DFT results

diamond cubic Si, substitutional Pt impurity (Pt_Si), lowest-energy configuration for each charge state by HSE06 (remark: the spin is unsure) → (0/-1) charge transition level above the VBM at -1.5% hydrostatic volume change 0.905 eV, (0/-1) charge transition level above the VBM at +1.5% hydrostatic volume change 0.901 eV, (0/-1) transition level above the valence band maximum under +2% biaxial (001) in-plane strain, for the lowest-energy orientation 0.654 eV, defect level E(0/-1) − Ev in the most stable orientation, uniaxially stressed along [110] to -1% strain 0.840 eV, defect level E(0/-1) − Ev in the most stable orientation, uniaxially stressed along [110] to +1% strain 0.864 eV
3C-SiC (space group F-43m), Mg on Si's site, in its lowest form at each charge by HSE06 (remark: not checked against measurements) → (-1/-2) charge transition level above the VBM at -1.5% hydrostatic volume change 1.280 eV, (-1/-2) charge transition level above the VBM at +1.5% hydrostatic volume change 1.265 eV, (-1/-2) transition level above the valence band maximum under -2% biaxial (001) in-plane strain, for the lowest-energy orientation 1.223 eV, (-1/-2) transition level above the valence band maximum under +2% biaxial (001) in-plane strain, for the lowest-energy orientation 1.122 eV, defect level E(-1/-2) − Ev in the most stable orientation, uniaxially stressed along [110] to -1% strain 1.233 eV, defect level E(-1/-2) − Ev in the most stable orientation, uniaxially stressed along [110] to +1% strain 1.248 eV
monoclinic HfO2, interstitial Mo (Mo_i), lowest-energy configuration for each charge state by HSE06 (remark: the spin is unsure; the supercell may bias an open shell's anisotropy; not checked against measurements) → (+1/0) charge transition level above the VBM at -1.5% hydrostatic volume change 4.407 eV, (+1/0) charge transition level above the VBM at +1.5% hydrostatic volume change 4.427 eV, (+1/0) charge transition level above the VBM at -2% biaxial strain in the (001) plane 4.418 eV, (+1/0) charge transition level above the VBM at +2% biaxial strain in the (001) plane 4.412 eV, defect level E(+1/0) − Ev, uniaxially stressed along [100] to -1% strain 4.412 eV, defect level E(+1/0) − Ev, uniaxially stressed along [100] to +1% strain 4.407 eV